| Crystal | Symmetry | System | Functional | Remark | Result |
|---|---|---|---|---|---|
| CdInPSe | #31 | - | r2SCAN | - | average volume per atom 27.2 A^3/atom |
| LaRhGe | #62 | neutral V(La) | r2SCAN | - | net moment change per monovacancy (ΔM_vac) 0.00 Bohr magnetons |
| Nb7W(114) | #139 | - | r2SCAN | on (114) | activation barrier Ea for dissociative adsorption of H2O(g) calculated with the r2SCAN functional 0.00 eV |
| Cu2AlSe3(100) | #9 | - | r2SCAN | - | surface energy γ 0.50 J/m² |
| MoSi2-type FeAl2(001) | - | - | BEEF-vdW, on RPBE's structures | - | ΔE_ads of O* (DFT, BEEF-vdW) -1.70 eV |
| AuGaTe | #14 | neutral V(Ga), Ga-rich | r2SCAN | - | formation energy 2.59 eV |
| LiAgTiF6 | #163 | - | r2SCAN | - | rigidity modulus 15 GPa; E-modulus 40 GPa |
| 3C-carborundum | #216 | Be(i) | a hydrogen-like model (on r²SCAN's band mass) | a hydrogen-like estimate | depth of the donor charge transition level from the CBM 0.04 eV; trap depth of the deepest defect level, relative to the nearest band edge 0.17 eV |